Computed values

Calculations on HgZnMg2Si4As8 (#6) with DFT (PBEsol) yield a shear modulus (Hill average) of 22.26 GPa, a Young's modulus (Hill average) of 59.34 GPa, a highest zone-centre vibration of the computed cell of 443.6 cm⁻¹, an energy of mixing from MgHgSi2As4 and MgZnSi2As4 in the Ama2 structure of 1.386 meV/atom, a Poisson's ratio (Hill average) of 0.333 and a longitudinal speed of sound in a polycrystal of 4.403 km/s. Calculations on La4AlGa3 (C2/m) with DFT (r2SCAN) yield a density of states within about 0.4 eV of the Fermi level of 0.557 states/eV per atom, a shear modulus (Hill average) of 35.62 GPa, a Young's modulus (Hill average) of 88.84 GPa, an energy of mixing from LaAl and LaGa in the Cmcm structure of -17.20 meV/atom, a Poisson's ratio (Hill average) of 0.247 and a longitudinal speed of sound in a polycrystal of 4.060 km/s. With DFT (r2SCAN), we obtain for Al3Ga3ScN7 (#8) a mean distance from Ga to its 4 nearest neighbours of 1.959 Å. With DFT (r2SCAN), we obtain for the (11-20) surface of AgZn2Ga (R3m) (8.7 Å film) (remark: doubtful) a density of states within about 0.2 eV of the Fermi level of 0.291 states/eV per atom. Calculations on AgTlS2 (I-42d) with DFT (r2SCAN) yield a bulk modulus of 54 GPa. With DFT (r2SCAN), we obtain for a (11-20)-oriented surface of ordered W0.75Mo0.25C (#187) (5.8 Å film) a work function of 4.61 eV. Calculations on neutral antisite zinc on the silver sublattice (14-fold site) in Zn4Ag8Sc (#12) (26-atom cell) with r2SCAN+rVV10+SOC yield a density of states within about 0.4 eV of the Fermi level of 0.412 states/eV per atom. With DFT (PBEsol), we obtain for Hf3Co2Ge4 (#12) a density of states within about 0.2 eV of the Fermi level of 0.593 states/eV per atom, a shear modulus (Hill average) of 73.47 GPa, a Young's modulus (Hill average) of 190.8 GPa, a Poisson's ratio (Hill average) of 0.299, a longitudinal speed of sound in a polycrystal of 4.802 km/s and a transverse speed of sound in a polycrystal of 2.572 km/s. With LAK, we obtain for a (010)-oriented surface of ordered GeSe0.5Te0.5 (#8) (6.1 Å film) (remark: doubtful: it includes the strain energy of another functional's geometry) a surface energy of 0.30 J/m². Calculations on InYBi2O6 (#7) with WC (remark: doubtful: it includes the strain energy of another functional's geometry) yield a formation energy of -1.92 eV per atom. With DFT (PBEsol), we obtain for CrGaInScO6 (#146) (remark: doubtful) a hole mass (harmonic mean over directions) of 4.947 m_e. With r2SCAN+D3(BJ)-ATM, we obtain for a sheet of Sn4GeSe10 (C2/m) (1 layer) an electron affinity of 5.43 eV. With PBEsol+D3(BJ), we obtain for neutral interstitial silver in ZnAgCaSi2 (#119) (25-atom cell, from the pure elements) (remark: doubtful: it includes the strain energy of another functional's geometry) a formation energy of 1.82 eV. With HSEsol+SOC, we obtain for ZnRhSr (#62) a calculated band gap of 0.00 eV. Calculations on a (11-20)-oriented surface of GaMg (#187) (6.3 Å film) with DFT (PBEsol) (remark: doubtful) yield a density of states within about 0.2 eV of the Fermi level of 0.421 states/eV per atom. With DFT-LDA, we obtain for arsenic at the sulfur position (next to 3 Pt) in Pt2ZrS2Se4 (#156) (12.5% As) a density of states within about 0.4 eV of the Fermi level of 0.171 states/eV per atom. With DFT (PBEsol), we obtain for a (110) film of TiRu2Si (about 15 Å thick, with Pb for the outermost Si) a work function of 4.19 eV. With PBEsol+SOC, we obtain for antimony at the cadmium position (site 1 of 2) in Cd3MgSe2Te2 (#35) (1 in 12) (remark: doubtful: the moment doesn't fit the electron count, so bands are partly filled on this k-mesh) a net spin moment of the cell of 0.837 μB, a largest spin moment on one atom of 0.191 μB and a largest orbital moment on one atom, in size of 0.025 μB. Calculations on Mg6VFeO8 (P4/mmm) with DFT (r2SCAN) (remark: doubtful: the run may have ended in a false, metastable or unconverged electronic or spin state) yield a density of states within about 0.4 eV of the Fermi level of 0.231 states/eV per atom, a spin polarisation near the Fermi level of -17.70 % and a largest spin moment on one atom of 3.450 μB. With hybrid DFT (HSE06), we obtain for Ni3Se4O10Cl2 (#12) (remark: not the ground state) a calculated widest gap near the Fermi level of 4.516 eV, a calculated gap between filled and empty levels of 4.516 eV and a largest spin moment on one atom of 1.748 μB. With optB88-vdW, we obtain for a neutral vacant calcium site in Pd2LaCaAs2 (#164) (24-atom cell) a density of states within about 0.4 eV of the Fermi level of 0.529 states/eV per atom. With DFT (PBEsol), we obtain for Mn5BGe3 (#193) a density of states within about 0.4 eV of the Fermi level of 0.731 states/eV per atom, a spin polarisation near the Fermi level of -12.16 % and a largest spin moment on one atom of 2.126 μB. With hybrid DFT (HSE06), we obtain for a neutral Te vacancy in Cs2Mn3Te4 (Ibam) (36-atom cell, from the pure elements) (remark: not the ground state; doubtful: it includes the strain energy of another functional's geometry) a formation energy of 3.32 eV. With hybrid DFT (HSE06), we obtain for neutral antisite platinum on the zinc sublattice in AlZn2PdPt2Ti3 (#38) (27-atom cell, from the pure elements) (remark: doubtful: it includes the strain energy of another functional's geometry) a formation energy of -0.98 eV. With hybrid DFT (HSE06), we obtain for a neutral vacant cobalt site in CoRuTa (#194) (36-atom cell) a density of states within about 0.4 eV of the Fermi level of 0.373 states/eV per atom. With DFT (PBEsol), we obtain for the (110) surface of TaMo (Pmmm) (11.7 Å film) a work function of 4.08 eV. Calculations on the (100) surface of Fr2TaOCl5 (I4mm) (7.1 Å film) with hybrid DFT (HSE06) yield a mean distance to the nearest neighbour of 2.497 Å, a distance between the film's outermost nuclei of 6.617 Å and a shortest distance between two atoms of 1.731 Å. With HISS, we obtain for the (101) surface of MgHf4In5 (P4/mmm) (12.2 Å film) a density of states within about 0.2 eV of the Fermi level of 0.512 states/eV per atom. Calculations on a neutral vacant scandium site (next to 7 Ag, 1 Bi and 6 Sc) in BiAg5Sc6 (#71) (24-atom cell) with r2SCAN+SOC yield a density of states within about 0.4 eV of the Fermi level of 0.791 states/eV per atom. Calculations on neutral interstitial indium in In3AgAuPtY3 (#143) (27-atom cell, from the pure elements) with DFT (PBEsol) yield a formation energy of 2.44 eV. Calculations on Pb6STe5 (#164) with DFT (PBEsol) (remark: doubtful) yield an electron effective mass of 0.12 electron masses. With hybrid DFT (HSE06), we obtain for a (010)-oriented surface of AlPt5 (#65) (17.5 Å film) a density of states within about 0.2 eV of the Fermi level of 0.532 states/eV per atom.